Computed values

crystal  space group  case  functional  remark  result
IrCuZn4 intermetallic  P4/mmm  -  GGA-PBEsol  -  calculated band gap 0.00 eV
Ta4NbTiC3 (tantalum niobium titanium carbide)  P3m1  -  HSE06 hybrid DFT  doubtful: the k-mesh, or the interpolation on it, may be too coarse  density of states within about 0.2 eV of the Fermi level 0.358 states/eV per atom
ordered Rb0.5Li0.5F  Cmcm  -  r2SCAN meta-GGA  -  mean electron effective mass 0.55 electron masses
Ba2LaNbO6 (barium lanthanum niobium oxide)  I4/m  -  revM11  -  calculated smallest direct gap 10.33 eV
KNaTl2I4  P2/m  +1.5% uniaxial strain along [100]  GGA-PBEsol  -  volume 39.8 Å³ per atom
Cu3VO3Te  R3m  -  PET-OMAD-S (machine-learned potential)  -  bulk modulus 51 GPa
ordered Zr0.5Ti0.25Hf0.25N  I4/mmm  -  r2SCAN meta-GGA  -  volume 11.4 Å³ per atom
Bi3InS6 (bismuth indium sulfide)  R3m  under biaxial strain of +3% in the (0001) plane  r2SCAN+D3(BJ)  -  lowest optical phonon at the zone centre (negative if imaginary) 17.76 cm⁻¹
AuBiOTe  Cmme  -  r2SCAN meta-GGA  -  density 10.45 g/cm³; mean distance to the nearest neighbour 2.524 Å; lattice constant a 5.747 Å; lattice constant b 5.804 Å; lattice constant c 10.47 Å; mean distance from the Te site to its 2 nearest neighbours 2.676 Å
Nb5Fe intermetallic  P4/mmm  under biaxial strain of -0.8% in the (001) plane  DFT-LDA  -  density of states within about 0.2 eV of the Fermi level 0.948 states/eV per atom; spin polarisation near the Fermi level 2.91 %; largest spin moment on one atom 0.462 μB; energy relative to the unstrained cell 2.119 meV/atom; mean in-plane stress, positive in tension -2.678 GPa
Ca2HgNBi  P4/mmm  -  rVV10  -  calculated band gap 0.00 eV
MgPb2SnTe2S2  P2/m  -  r2SCAN meta-GGA  doubtful: the gap is so narrow that the bands may be crossed or inverted  calculated band gap 0.06 eV
Na2SrPbBr6 (sodium strontium lead bromide)  R3  -  PET-OMat-S (machine-learned potential)  -  formation energy -1.68 eV per atom
NiAuSn  I4/mmm  -  r2SCAN+rVV10  -  density of states within about 0.2 eV of the Fermi level 0.631 states/eV per atom
BaZnGe (barium zinc germanide)  P63/mmc  under biaxial strain of +0.8% in the (0001) plane  r2SCAN meta-GGA  without LO-TO splitting  highest zone-center phonon frequency 184 cm⁻¹
ordered Mg0.2Hg0.2Zn0.6Se  R3m  -  HSE06 hybrid DFT  -  calculated band gap 1.30 eV
VSi2 (vanadium silicide)  Cmcm  -  PET-OMAD-S (machine-learned potential)  doubtful: it relaxed to a cell whose proportions differ from the given one's by over 8%; without LO-TO splitting  highest zone-center phonon frequency 452 cm⁻¹
BaRuCuGe2 (barium ruthenium copper germanide)  I-4m2  -  GGA-PBEsol  without LO-TO splitting  highest zone-center phonon frequency 261 cm⁻¹
KHBrI  Pm  -  GGA-PBEsol  -  bulk modulus 6 GPa
LiAg3TiSe4 (lithium silver titanium selenide)  P-43m  -  SevenNet-l3i5+D3(BJ) (machine-learned potential)  -  volume 24.4 Å³ per atom
ordered HfGe0.5Si0.5O4  Cmm2  -  GGA-PBEsol  -  formation energy -2.86 eV per atom
SrCa2LaIr intermetallic  P4/mmm  -  r2SCAN meta-GGA  -  formation energy -0.33 eV per atom
Rb2NbF4 (rubidium niobium fluoride)  Fmmm  -  r2SCAN+D3(BJ)  doubtful: it includes the strain energy of another functional's geometry  formation energy -2.49 eV per atom
SnSiGe2  Pmm2  -  GAM  -  volume 26.5 Å³ per atom
BaGeF  R-3m  -  SevenNet-0 (machine-learned potential)  -  bulk modulus 52 GPa
Ag2CdVTe4 (silver cadmium vanadium telluride)  I-42m  -1% axial strain in the [001] direction  GGA-PBEsol  without LO-TO splitting  highest zone-center phonon frequency 274 cm⁻¹
TaNb4Mo intermetallic  Cmmm  +1% axial strain in the [100] direction  PET-OMAD-S (machine-learned potential)  without LO-TO splitting  highest zone-center phonon frequency 221 cm⁻¹
Mo2ReSSe5  Cm  -  HSE06+D3(BJ)  -  formation energy -0.61 eV per atom
ordered Cs0.5KRb0.5AuP  Pm  under biaxial strain of +1% in the (001) plane  HSE06 hybrid DFT  -  volume 31.7 Å³ per atom
Ti2AlC  R-3m  -  OFR2  -  formation energy -0.76 eV per atom
BeZn4Se3Te2  Imm2  -1.5% axial strain in the [010] direction  r2SCAN meta-GGA  -  lowest optical phonon at the zone centre (negative if imaginary) 47.09 cm⁻¹; mean electronic relative permittivity 6.854; long-wavelength refractive index (mean over directions) 2.618
L12 PtNi3  Pm-3m  under biaxial strain of -1% in the (110) plane  HSE06 hybrid DFT  doubtful: the cell isn't fully relaxed  volume 12.6 Å³ per atom